First-principles data

| Compound | Method | Remark | Shortest interfacial Si–Ti bond, adsorbate Si to surface Ti [Å] | Shortest interfacial H–Ti bond, adsorbate H to surface Ti [Å] | Shortest interfacial C–Ti bond, adsorbate C to surface Ti [Å] | r_max(Si–H), adsorbate-internal bonds [Å] | d_Si–C of the adsorbed species [Å] | Largest C-C bond length inside the adsorbate [Å] |
|---|---|---|---|---|---|---|---|---|
| cyclo-CH(SiH2)CHCHCHCH_ads at the Si/Ti-terminated Ti5Si3(0001) surface | rev-vdW-DF2 | the program warned about an electronic state; some starts fell apart, so it may be short-lived | 2.50 | 1.98 | 2.67 | 1.60 | 1.96 | 1.49 |